- uncovered (111) face of platinum, surface Pt atom (bonded to 9 Pt, and to C of the adsorbate; 0.1 Å above the adsorbate-free surface's top heavy atom; one of 2 alike) beside intact adsorbed acetylacetone (enol), coverage 0.94 per nm²: r2SCAN on r2SCAN+rVV10 geometries Bader charge of Pt (ground state) 0.03 e, Bader charge of Pt (with the core hole, counting its charge) 0.07 e, range of the initial-state Pt 4f7/2 shifts over the like atoms (highest less lowest) 0.22 eV
- an extra Pt atom in hydrogenated amorphous silicon nitride (SiN:H) with 20% H, charge 0, mean over cells: r2SCAN (remark: the glass is a bond-switching model) Bader charge of Pt (at the transition state of migration) -0.24 e, net spin moment (at the transition state of migration) 0.0 μB, distance from Pt to its nearest atom (at the transition state of migration) 1.88 Å, strain energy of the glass (at the transition state of migration) 1.58 eV